PBEsol gives the (100) surface of C54 TiGe2 (Fddd) (3.8 Å film) an average distance from each atom to its closest neighbor of 2.522 Å, a distance between the top and bottom atomic planes of the slab of 2.395 Å and a minimum nearest-neighbour distance of 2.446 Å.
MACE-MPA-0+D3(BJ) (machine-learned potential) predicts that N substituting for O in montroydite (HgO) (Pnma) (1 in 16) has a substitutional energy of 3.6 eV.